Computed values

r2SCAN+rVV10 gives the (001) face of lambda-MnO2 (6.0 Å thick layer) (remark: not the ground state) a surface energy σ of 1.43 J/m2. BEEF-vdW gives the (010) face of Rb2CaSn2Se4 (C2/m) (8.3 Å thick layer) an EA of 3.22 eV.